Calculated properties

1. Ti5Si2C3 in R-3m: PBEsol net spin moment 0.0 Bohr magnetons per atom